{"compound": "BeZn3Se4", "space_group": "R3m, no. 160", "system": "(11-20) surface, 9.7 Å thick", "method": "vdW-DF3-opt1", "remark": "doubtful: it includes the strain energy of another functional's geometry", "surface energy [J/m2]": 0.49}
{"compound": "CaHfV2O8", "space_group": "I-4m2, no. 119", "system": "(100) surface, 3.5 Å thick", "method": "HSE", "ionization energy [eV]": 8.19}
{"compound": "Pd2InGa", "space_group": "P4/mmm, no. 123", "system": "(110) surface, 10.9 Å thick", "method": "GGA-PBEsol", "density of states within about 0.2 eV of the Fermi level [states/eV per atom]": 0.359}
{"compound": "In2Ga4Te5Se", "space_group": "Cm, no. 8", "system": "freestanding sheet, 2-layer", "method": "rVV10", "cleavage energy [J/m2]": 0.34}
{"compound": "ZrPd2Au", "space_group": "I4/mmm, no. 139", "system": "point defect Cu_Pd, substituted fraction x = 1/16", "method": "r²SCAN", "substitution energy [eV]": 1.10}
{"compound": "Fe3Pd2", "space_group": "P4/mmm, no. 123", "method": "rMS-RPBEl", "energy of formation [eV/atom]": -0.10}
{"compound": "Co4Cu3", "space_group": "R-3m", "method": "GGA-PBEsol", "lowest optical phonon at the zone centre (negative if imaginary) [cm⁻¹]": 56.75}
{"compound": "WMo3P6As2", "space_group": "Cm, no. 8", "method": "LDA", "density of states within about 0.4 eV of the Fermi level [states/eV per atom]": 0.203}
{"compound": "Ta3Ni2", "space_group": "I4/mmm", "system": "(110) surface, 4.5 Å film", "method": "HSEsol", "calculated band gap [eV]": 0.00}
{"compound": "Ti2Pd2In", "space_group": "P4/mbm, no. 127", "system": "(100) surface, 7.4 Å thick", "method": "PET-MAD-S 1.6 (machine-learned potential)", "surface energy [J/m2]": 1.76}
{"compound": "MgIn3Ga2O8", "space_group": "Imm2, no. 44", "method": "GGA-PBEsol", "volume [Å³/atom]": 12.4}
{"compound": "Ti6IrGe2", "space_group": "P-62m, no. 189", "system": "neutral point defect Vac_Ti (13-fold site), 27-atom cell, chemical potentials of the pure elements", "method": "r2SCAN+D3(BJ)", "defect formation energy [eV]": 3.19}
{"compound": "Na2NiPbO4", "space_group": "P2/m, no. 10", "system": "neutral point defect Pb_Ni, 32 atoms per supercell", "method": "HISS", "calculated widest gap near the Fermi level [eV]": 1.423, "calculated gap between filled and empty levels [eV]": 1.423, "net spin moment of the cell [μB]": 6, "largest spin moment on one atom [μB]": 1.770}
{"compound": "beta-nickel monoaluminide", "method": "GGA-PBEsol", "density of states within about 0.4 eV of the Fermi level [states/eV per atom]": 0.438}
{"compound": "VPt2S4Te2", "space_group": "C2/m, no. 12", "system": "freestanding sheet, 2-layer", "method": "HISS", "calculated band gap [eV]": 0.00}
{"compound": "CoAgAl", "space_group": "I4mm, no. 107", "method": "MACE-MPA-0 (machine-learned potential)", "remark": "without LO-TO splitting", "top optical phonon [cm-1]": 269}
{"compound": "Co10CuNi", "space_group": "Cm, no. 8", "method": "EAM (force field)", "shear modulus (Hill average) [GPa]": 66.84, "Young's modulus (Hill average) [GPa]": 178.5, "highest zone-centre vibration of the computed cell [cm⁻¹]": 316.5, "Poisson's ratio (Hill average)": 0.336, "longitudinal speed of sound in a polycrystal [km/s]": 5.535, "transverse speed of sound in a polycrystal [km/s]": 2.753}
{"compound": "Ag2ZnCl4", "space_group": "I-4, no. 82", "system": "point defect Se_Cl, x_Se = 5%", "method": "r2SCAN+D3(BJ)", "calculated widest gap near the Fermi level [eV]": 1.802, "calculated gap between filled and empty levels [eV]": 0.741}
{"compound": "WNi2Cu", "space_group": "P4/mmm, no. 123", "system": "(110) surface, 5.6 Å thick", "method": "LDA", "work function [eV]": 4.64}
{"compound": "LaRhSb2", "system": "thin film exposing the (100) face, ca. 13 Å thick, in the ordered crystal's own setting, outermost La sites occupied by Lu", "method": "N12", "density of states within about 0.2 eV of the Fermi level [states/eV per atom]": 0.712}
{"compound": "Cu2MnSiS4", "space_group": "I-42m, no. 121", "method": "r²SCAN", "volume [Å³/atom]": 18.4}
{"compound": "Li4CuNCl2", "space_group": "Immm, no. 71", "system": "(100) surface, 9.0 Å thick", "method": "HSE", "electron affinity [eV]": 2.79}
{"compound": "VFe6Ga", "space_group": "P4/mmm", "system": "Zn substituting for Ga, 1 in 4", "method": "GGA-PBEsol", "remark": "doubtful", "substitution energy [eV]": 0.77}
{"compound": "Hg2Zn4STe5", "space_group": "P1", "system": "In substituting for Zn (site 4 of 4), 1 in 12", "method": "GGA-PBEsol", "substitution energy [eV]": 0.81}
{"compound": "AgCNS", "space_group": "Pnnm, no. 58", "system": "point defect Se_S, x_Se = 12.5%", "method": "HSE", "lattice constant a [Å]": 7.244, "lattice constant b [Å]": 11.51, "lattice constant c [Å]": 4.295, "mean distance from the doped site to its nearest neighbour [Å]": 1.815, "change in volume per atom [%]": 1.352}
{"compound": "ZnInSn", "space_group": "F-43m, no. 216", "system": "point defect Li_Zn, substituted fraction x = 1/8", "method": "GGA-PBEsol", "substitution energy [eV]": -0.69}
{"compound": "ScAg8", "space_group": "I4/mmm, no. 139", "system": "(110) surface, 12.2 Å thick", "method": "HSE", "remark": "doubtful: it includes the strain energy of another functional's geometry", "surface energy [J/m2]": 0.77}
{"compound": "Hf2WTiTe8", "space_group": "C2/m", "method": "PET-OMat-S (machine-learned potential)", "remark": "doubtful: it includes the strain energy of another functional's geometry", "energy of formation [eV/atom]": -0.53}
{"compound": "B1 hafnium monocarbide", "system": "point defect F_C, substituted fraction x = 1/16", "method": "r²SCAN", "density of states within about 0.4 eV of the Fermi level [states/eV per atom]": 0.180}
{"compound": "Rb2PtH6", "space_group": "Fm-3m", "system": "(110) surface, 11.9 Å film", "method": "TPSS", "electron affinity [eV]": 1.19}
{"compound": "hexagonal diamond Si", "space_group": "P63/mmc", "system": "V substituting for Si, 1 in 36", "method": "GGA-PBEsol", "remark": "doubtful: the moment doesn't fit the electron count, so bands are partly filled on this k-mesh", "net spin moment of the cell [μB]": 1.148, "largest spin moment on one atom [μB]": 1.097}
{"compound": "sodium zirconium chloride", "space_group": "R-3, no. 148", "system": "freestanding sheet, 3-layer", "method": "rVV10", "electron affinity [eV]": 4.52}